[HSEsol] orthorhombic HfWO5 in Pmc21, no. 26: computed smallest direct gap = 3.688 eV